tetragonal AuMg₄Y₅ (P4/mmm) by r²SCAN => mean Bader effective charge QB of Y 1.16 e, mean Bader effective charge QB of Mg -0.89 e, mean Bader effective charge QB of Au -2.23 e
C8H6CuN3 (P21/c) by r²SCAN+rVV10 => E above hull 205 meV per atom, cohesive energy per atom 5.20 eV/atom, D_calc 2.03 g/cc
monoclinic Sn₂In₁₂Mg₅ (C2/m) by r²SCAN => unscreened plasma frequency 5.57 eV, vF,rms 8.85 ×10⁵ m/s, ρ0λ product 14.9 ×10⁻¹⁶ Ω m², minimum unscreened plasma frequency 5.29 eV, maximum plasma frequency 5.97 eV, ρλ along the most favorable axis 13.3 ×10⁻¹⁶ Ω m²
BiFe2InO6 (R3) by r²SCAN+U => ab-plane hole mass 2.7 m_e, hole effective mass along c 1.5 m_e
rhombohedral ScNi₂PbO₆ (R3) by r²SCAN+U => calculated full band gap of the gapped spin channel 2.37 eV
monoclinic SbTeSe₄ (P2/m) by r²SCAN+rVV10 => average atomic basin volume of antimony from Bader analysis 20.2 Å³, average atomic basin volume of tellurium from Bader analysis 21.8 Å³, average atomic basin volume of selenium from Bader analysis 30.0 Å³
tetragonal IrRhSrB₂ (I4̄m2) by r²SCAN => unscreened plasma frequency 1.88 eV, vF,rms 4.96 ×10⁵ m/s, ρ0λ product 73.5 ×10⁻¹⁶ Ω m², minimum unscreened plasma frequency 1.52 eV, maximum plasma frequency 2.04 eV, ρλ along the most favorable axis 64.7 ×10⁻¹⁶ Ω m²
scheelite-type ZnCaF₄ by r²SCAN + SOC => spin splitting ΔEVB 0.00 meV, α (VB spin splitting) 0.00 eV Å, conduction-band spin splitting Δc 0.00 meV, CB spin-splitting coefficient α 0.00 eV Å
orthorhombic AgPdLa (Pmma) by r²SCAN => imaginary dielectric function ε2 (interband only) at 0.5 eV 53, imaginary dielectric function ε2 (interband only) at 0.75 eV 38, imaginary dielectric function ε2 (interband only) at 1 eV 30, imaginary dielectric function ε2 (interband only) at 1.25 eV 24, imaginary dielectric function ε2 (interband only) at 1.5 eV 17, imaginary dielectric function ε2 (interband only) at 2 eV 11
monoclinic MgCu₂Cs₂Br₆ (C2/m) by HSE => calculated smallest direct gap 2.78 eV, calculated band gap with SOC 2.77 eV
orthorhombic strontium indium sulfide (Cmcm) by r²SCAN => average atomic basin volume of strontium from Bader analysis 18.1 Å³, average atomic basin volume of indium from Bader analysis 15.6 Å³, average atomic basin volume of sulfur from Bader analysis 27.6 Å³
trigonal Ga₂ZnPd₂Y (P3̄m1) by r²SCAN => principal component of the electric field gradient at the gallium site 1.75 ×10²¹ V/m², gallium electric field gradient (EFG) asymmetry parameter 0.00, modulus of the gallium nuclear quadrupole coupling e²Qq/h 7.23 MHz, highest ν_NQR(Ga) 3.62 MHz